Simulation summary

compound  space group  theory  remark  E_form [eV atom⁻¹]  experimental value
tetragonal ordered KAgSe₀.₅Te₀.₅  P4mm, no. 99  PET-OMat-S (machine-learned potential)  -  -0.65  -
cubic NiMn₂Te₄  Fd3̄m, no. 227  SevenNet-l3i5 (machine-learned potential)  -  -0.16  -
monoclinic Ag₂CuSn  P2₁/m, no. 11  r²SCAN+D3(BJ)  doubtful: it includes the strain energy of another functional's geometry  0.05  -
rhombohedral BiSbTe₃  R3m, no. 160  r²SCAN+D3(BJ)  doubtful: it includes the strain energy of another functional's geometry  -0.19  -
orthorhombic Sr₂SbCoO₅  Ima2, no. 46  PBE+U  -  -2.31  -
rhombohedral ordered Ge₀.₅Si₀.₅O₂  R3̄m, no. 166  PBE  -  -2.11  -
trigonal Rb₃Sb₂Cl₉  P321, no. 150  LDA  doubtful: it includes the strain energy of another functional's geometry  -1.54  -
Mo6PtAl  Pm-3  PBE  doubtful: it includes the strain energy of another functional's geometry  -0.18  -
KLaHfBiO6  F-43m  vdW-DF-C09  doubtful: it includes the strain energy of another functional's geometry  -2.53  -
hexagonal ordered LaNi₄Al₀.₅Ga₀.₅  P6̄m2, no. 187  r2SCAN  -  -0.37  -
trigonal MoTiS₂Se₂  P3m1, no. 156  rev-vdW-DF2  doubtful: it includes the strain energy of another functional's geometry  -1.01  -
tetragonal TaRhIr₂  P4/mmm, no. 123  PBEsol  -  -0.68  -
Ga7PAs5Sb  R3m  PBEsol+D3(BJ)  doubtful: it includes the strain energy of another functional's geometry  -0.23  -
hexagonal Sc₄GeAlC₂  P6̄m2, no. 187  SevenNet-l3i5 (machine-learned potential)  -  -0.58  -
orthorhombic Co₂RuSi₆  Immm, no. 71  RPBE  doubtful: it includes the strain energy of another functional's geometry  -0.33  -
orthorhombic NbMoCo₂  Cmmm, no. 65  PET-OMat-S (machine-learned potential)  -  0.00  -
orthorhombic BiAsO₄  Cmmm, no. 65  MACE-MPA-0 (machine-learned potential)  -  -1.20  BiAsO4 (phase not stated): formation enthalpy -795.21 kJ/mol (298.15 K)
tetragonal Cd₃S₂Se  I4/mmm, no. 139  LDA  -  -0.60  -
MnMoN2  P-6m2  MACE-MPA-0 (machine-learned potential)  not the ground state  -0.34  -
rhombohedral CsGeI₃  R3m, no. 160  MS2  doubtful: it includes the strain energy of another functional's geometry  -1.00  -
monoclinic W₂Mo₂BP  P2₁, no. 4  PBEsol  -  -0.15  -
GeSn5N8  Pm  MACE-MPA-0 (machine-learned potential)  -  0.20  -
trigonal Ni₂Al  P3̄m1, no. 164  r2SCAN  -  -0.49  -
tetragonal ordered Hg₀.₂Zn₀.₈S  I4̄m2, no. 119  PET-MAD-S 1.6 (machine-learned potential)  -  -0.85  -